Simulation summary

Hf3S4Se2, two-dimensional crystal, +0.5% in-plane uniaxial strain perpendicular to the shortest lattice vector; DFT-PBE; a-axis length: 3.683 Å; length of lattice vector b: 19.21 Å; mean NN distance: 2.575 Å; separation of the outermost nuclei along the surface normal: 3.288 Å; smallest first-neighbour distance of hafnium: 2.537 Å; maximum first-shell Hf–neighbour separation r_max: 2.694 Å